Calculated properties

| compound | space group | functional | result |
|---|---|---|---|
| titanium molybdenum carbide (TiMoC<sub>2</sub>) | R3m, no. 160 | DFT-r2SCAN | L* 79; redness (a*) 4; b* 7; metric chroma C*<sub>ab</sub> 8 |
| aluminum titanium oxide (AlTi<sub>2</sub>O<sub>5</sub>) | Cmcm, no. 63 | r2SCAN+U shifted to the HSE06 gap | absorption threshold for vertical transitions at α = 10 μm⁻¹ 0.70 eV; ideal solar cell efficiency for a 0.5 μm thick absorber with direct absorption only 13.7 % |
| cobalt(III) phosphate | C222<sub>1</sub>, no. 20 | r2SCAN+U | E<sub>f</sub> -1.9 eV/atom |
| cesium copper hafnium telluride (Cs<sub>3</sub>CuHf<sub>2</sub>Te<sub>10</sub>) | P-1, no. 2 | r2SCAN+rVV10 | hull distance 0.0 meV atom⁻¹; cohesive energy of the solid 3.65 eV/atom; density 5.81 g/cm3; SOC-corrected formation energy -0.845 eV/atom |
| magnesium rhodium zinc phosphide (Mg<sub>2</sub>Rh<sub>5</sub>ZnP<sub>2</sub>) | P4/mbm, no. 127 | DFT-r2SCAN | maximum ρλ over the transport axes 48.0 ×10⁻¹⁶ Ω m² |
| Mo3Te2Se7Br10 | P-1 | r2SCAN+rVV10 | effective mass m<sub>n</sub>* for electrons 10° away from [01−1] 3.3 m_0; effective mass m<sub>n</sub>* for electrons 4° away from [011] 3.8 m_0; m<sub>n</sub>* at 4° to the bc-plane normal 8.2 m_0 |
| strontium lutetium oxide (Sr<sub>3</sub>Lu<sub>4</sub>O<sub>9</sub>) | R32, no. 155 | DFT-r2SCAN | modulus of rigidity (G) 57.5 GPa; modulus of elasticity in tension 150 GPa; negative ratio of transverse to axial strain 0.30; density 7.50 g/cm3; bulk modulus (K) 126 GPa; universal anisotropic index 0.43 |
| tin vanadium oxide (SnV<sub>6</sub>O<sub>12</sub>) | R-3, no. 148 | r2SCAN+U | n(Sn 5s) per atom summed over filled states 0.6; barycentre of the filled part of the Sn 5s band referenced to the Fermi energy -8.55 eV; n(Sn 5p) per atom summed over filled states 0.8; barycentre of the filled part of the Sn 5p band referenced to the Fermi energy -6.21 eV; n(V 3d) per atom summed over filled states 3.0; barycentre of the filled part of the V 3d band referenced to the Fermi energy -2.97 eV |